| crystal | symmetry | system | method | remark | static dielectric constant κ | lab value |
|---|---|---|---|---|---|---|
| Pb3CdTe4 | R-3m | - | GGA-PBEsol | doubtful | 122.0 | - |
| yttrium orthoaluminate (YAlO3) | R-3c | - | GGA-PBEsol | - | 56.5 | YAlO3 (orthorhombic, Pnma): static permittivity 16 (at 1 MHz) |
| γ-magnesium hydride | - | (001) in-plane biaxial strain of -2% | GGA-PBE | - | 10.9 | - |
| C | Fd-3m | at 1.5 GPa | GGA-PBEsol | - | 5.9 | C (diamond, Fd-3m) at ambient pressure: static permittivity 5.5 (298 K) |
| rutile MgF2 | P42/mnm | - | GGA-PBEsol | - | 5.3 | static permittivity 5.1 |
| ordered Ga0.8In0.2N | R-3m | - | GGA-PBEsol | doubtful | 63.6 | - |
| ordered Ba0.5Sr0.5Hf0.5Ti0.5O3 | Pmm2 | - | GGA-PBE | - | 63.8 | - |
| LN (LiNbO3) | R3m | - | GGA-PBE | - | 23.7 | LiNbO3 (R3c): static permittivity 28 (single crystal, along polar axis) |
| 4H-tin(IV) sulfide | - | - | PBE+D3(BJ) | - | 15.0 | SnS2 (P-3m1): static permittivity 6.2 (along c, infrared reflectivity) |
| TeSO6 | R-3 | under 4.5 GPa | GGA-PBEsol | - | 19.7 | - |
| ScAlP2 | P3m1 | under 4 GPa | GGA-PBE | - | 12.4 | - |
| YScGaN3 | P3m1 | - | DFT-LDA | - | 48.0 | - |